First-principles data

* monoclinic As1 Cu2 P1 Pt2 S4 [Cm, #8]: vdW-DF3-opt1 calculated band gap 0.0 eV
* trigonal C1 Hf2 N5 V4 [P3m1, #156], on the lattice of Hf2Ti4CN5: HSE calculated band gap 0.0 eV
* NaIrS2 [P63/mmc]: PET-OMAD-S (machine-learned potential) volume 18 Å³/atom
* tetragonal Si5 Sn1 [I-4m2, #119], +3.6% uniaxial strain along [110]: r²SCAN volume 23 Å³/atom
* orthorhombic Cu1 Rh1 Ta4 [Cmmm, #65]: WC volume 16 Å³/atom
* Tl3ClBr2 [P-3m1]: HSE volume 37 Å³/atom
* orthorhombic ordered LaIn0.5Ga1.5Al2 [Amm2, #38]: MACE-MPA-0 (machine-learned potential) transverse speed of sound in a polycrystal 2.382 km/s, elastic Debye temperature 285.3 K
* trigonal Br2 Cs3 F1 [P-3m1, #164]: GGA-PBEsol mean electron effective mass 0.37 m_e
* tetragonal V1 W3 [P4/mmm, #123]: HSEsol+SOC (remark: doubtful: it includes the strain energy of another functional's geometry) energy relative to the Fm-3m structure 13.08 meV/atom
* hexagonal La1 Ni1 Sb1 [P63/mmc, #194]: GGA-PBEsol density of states within about 0.2 eV of the Fermi level 0.506 states/eV per atom, Drude plasma energy (mean over directions) 2.091 eV, Drude plasma energy (in the basal plane) 2.414 eV, Drude plasma energy (along c) 1.207 eV, resistivity times mean free path, ρλ (mean over directions) 42.12 10⁻¹⁶ Ω m², resistivity times mean free path, ρλ (in the basal plane) 33.20 10⁻¹⁶ Ω m²
* hexagonal Ni3 Ta1 [P63/mmc, #194]: r2SCAN+rVV10 formation energy -0.3 eV/atom
* rhombohedral As1 I1 Sr2 [R-3m, #166], +3% uniaxial strain along [1-100], other dimensions held: HSE calculated smallest direct gap 2.351 eV, energy relative to the unstrained cell 5.651 meV/atom, uniaxial stress, positive in tension 1.627 GPa
* orthorhombic ordered CsNa0.5Li0.5Te0.25Se0.75 [Fmm2, #42], at 4.5 GPa: MS-PBEl calculated smallest direct gap 2.850 eV
* tetragonal Fe4 Pt5 [I4/mmm, #139]: EAM (force field) lowest optical phonon at the zone centre (negative if imaginary) 61.65 cm⁻¹
* tetragonal Au1 Pd2 V1 [P4/mmm, #123]: GGA-PBEsol formation energy -0.2 eV/atom
* tetragonal Cu2 Ge4 Mo1 Ti1 [P4mm, #99]: TPSS density of states within about 0.2 eV of the Fermi level 0.317 states/eV per atom
* rhombohedral Al1 B1 Ba1 O6 Sn1 [R3, #146]: DD-RSH-CAM calculated band gap 7.0 eV
* cubic C1 N1 Nb2 Ti6 [Fm-3m, #225]: RPA@r2SCAN formation energy -0.5 eV/atom
* monoclinic Br2 Cl1 Sc1 [C2/m, #12]: r2SCAN+D3(BJ) volume 29 Å³/atom
* trigonal Ir1 Mo1 O6 Ru1 [P3m1, #156], -0.5% biaxial strain in the (0001) plane: revTPSS density of states within about 0.2 eV of the Fermi level 0.276 states/eV per atom, spin polarisation near the Fermi level -3.84 %, largest spin moment on one atom 1.644 μB
* tetragonal Ga1 Mo2 [I4/mmm, #139]: r2SCAN-L density of states within about 0.2 eV of the Fermi level 0.854 states/eV per atom, mean Fermi velocity 3.368 10⁵ m/s
* cubic Ag2 Al1 F6 Na1 [Fm-3m, #225]: GGA-PBEsol formation energy -2.3 eV/atom
* trigonal O1 Sc6 [P-31m, #162]: r²SCAN formation energy -0.9 eV/atom
* orthorhombic Be3 Cd1 S3 Se1 [Pmm2, #25], +3% uniaxial strain along [100], other dimensions held: GGA-PBEsol lowest optical phonon at the zone centre (negative if imaginary) 68.17 cm⁻¹